First-principles data

According to DFT-HSE06, RbICl2 in P63/mmc has a theoretical band-gap energy of 3.40 eV.